Calculated properties

We ran hybrid DFT (HSE06) on zinc blende indium phosphide [F-43m, #216] and found that its theoretical band gap is 1.42 eV. Experimentally, it has a band gap of 1.34 eV (cubic, 293 K).
We ran DFT (r2SCAN) on IrMg3O6 [R3, #146] and found that its density is 5.74 g/cm³ and its cohesive energy is 5.00 eV/atom.
We ran DFT (r2SCAN) on Be3Cr3Pt3Ru4V [Pmm2, #25] and found that its density is 11.73 g/cm³, its energy above competing phases is 125 meV/atom, its cohesive energy is 5.21 eV/atom and its states at Fermi level is 0.54 per eV per atom.
When Bi3GaTe6 [P31m, #157] is calculated with r²SCAN+rVV10, the theoretical band gap is 0.51 eV.
When OsSbSe [P21/c] is calculated with r²SCAN+rVV10, the magnetic moment is 0.00 μB per atom.
We ran DFT (r2SCAN) on YIn2N3 [P63/mcm] and found that its theoretical least direct gap is 0.77 eV.
When lead aluminate (PbAl2O4) [Ama2, #40] is calculated with DFT (r2SCAN), the shear modulus is 41 GPa and the Young's modulus is 105 GPa.
When the (01-18) surface plane of Cr2F9InO3W2 [R32, #155] is calculated with DFT (r2SCAN), the surface energy is 0.95 J/m².
We ran r²SCAN+rVV10 on Ag3NbS5Zr [P1, #1] and found that its density is 5.52 g/cm³, its energy above competing phases is 29 meV/atom, its cohesive energy is 4.69 eV/atom and its states at Fermi level is 0.11 per eV per atom.
When BC2Sr [C2/m, #12] is calculated with r²SCAN+rVV10, the volume is 13.7 Å³ per atom.
We ran DFT (r2SCAN) on Be8Co2MgSi [R3m, #160] and found that its density is 3.81 g/cm³, its energy above competing phases is 54 meV/atom and its cohesive energy is 4.01 eV/atom.
When niobium triselenide (NbSe3) [P21/m, #11] (spin-paired calculation) is calculated with r²SCAN+rVV10, the volume is 21.4 Å³ per atom.
When H10Y7Zn2 [I4/mmm, #139] is calculated with DFT (r2SCAN), the formation energy is -0.71 eV per atom.
When B2C4Mg [C2/c, #15] is calculated with DFT (r2SCAN), the density is 2.32 g/cm³, the energy above competing phases is 42 meV/atom and the cohesive energy is 6.48 eV/atom.
We ran HSEsol on Ga3RhO6 [R3] and found that its magnetic moment is 0.00 μB per atom.
When Fe2PdPt [P4/mmm, #123] is calculated with DFT (r2SCAN), the shear modulus is 81 GPa and the Young's modulus is 214 GPa.
When Ca2CuLiS2Se [R-3m, #166] is calculated with hybrid DFT (HSE06), the theoretical band gap is 2.37 eV.
We ran PBEsol+DMFT at 600 K with a fixed double counting, paramagnetic on Na3Sc2Se6Ti [P-3m1, #164] (double counting: fixed, bands: pbesol, kelvin: 600) and found that its paramagnet's gap by DMFT is 0.0 eV, its mass enhancement by DMFT is 1.99, its electronic heat capacity coefficient γ by DMFT, per formula unit is 27.2 mJ/(mol K²), its paramagnet's largest lasting local moment along one axis by DMFT is 0.75 μB and its largest instantaneous local moment along one axis by DMFT is 1.58 μB.
We ran r²SCAN+U on CrFeO8V2 [P1, #1] (remark: the magnetic order is undecided) and found that its magnetic moment is 0.00 μB per atom.
When F2NNb [Pna21, #33] is calculated with r²SCAN+rVV10, the density is 4.12 g/cm³, the energy above competing phases is 78 meV/atom and the cohesive energy is 5.73 eV/atom.
When CsPa2RbTe6 [Fm-3m, #225] is calculated with r²SCAN+rVV10, the bulk modulus is 44 GPa.
When Pd9TiV2 [P-3m1, #164] (double counting: fixed, bands: pbesol, kelvin: 600) is calculated with PBEsol+DMFT at 600 K with a fixed double counting, the magnetic ions' share of the states at the poorer edge of the gap by DMFT, taken as 0 if there is no gap or a wide band sets it is 0.00 %.
When Cd3Fe4Ga4MnS16 [P-42m, #111] is calculated with DFT (r2SCAN), the shear modulus is 20 GPa and the Young's modulus is 51 GPa.
We ran r²SCAN+rVV10 on Ag5S3 [P-43m, #215] and found that its formation energy is 0.11 eV per atom.
When Cu3GaO6 [R3] is calculated with r²SCAN+rVV10, the density is 6.30 g/cm³, the energy above competing phases is 63 meV/atom and the cohesive energy is 4.23 eV/atom.
When CO6PtSn [Pmn21, #31] is calculated with r²SCAN+rVV10, the density is 6.55 g/cm³, the energy above competing phases is 57 meV/atom and the cohesive energy is 5.10 eV/atom.
When TeO3 [Fd-3m] is calculated with G0W0@HSE06, the least direct gap by G0W0 from HSE06 is 3.87 eV and the excess of the least direct gap over the band gap by G0W0 from HSE06 is 0.37 eV.
When V2Fe2C [P4/nmm] is calculated with DFT (r2SCAN), the magnetic moment is 0.65 μB per atom.
We ran r²SCAN+rVV10 on GaITe2Zn [C2221, #20] and found that its magnetic moment is 0.00 μB per atom.
We ran PBEsol+DMFT at 600 K, paramagnetic on Ba2RuNbO6 [I41/amd] (double counting: following, bands: pbesol, kelvin: 600) and found that its paramagnet's gap by DMFT is 0.0 eV, its mass enhancement by DMFT is 1.96, its electronic heat capacity coefficient γ by DMFT, per formula unit is 16.4 mJ/(mol K²), its paramagnet's largest lasting local moment along one axis by DMFT is 0.59 μB and its largest instantaneous local moment along one axis by DMFT is 1.39 μB.
We ran DFT (r2SCAN) on MoNa4Se5 [P1, #1] and found that its density is 3.70 g/cm³ and its energy above competing phases is 52 meV/atom.
We ran r²SCAN+rVV10 on Ba2CrHg6O24Os4Sc3 [R-3, #148] and found that its volume is 12.2 Å³ per atom.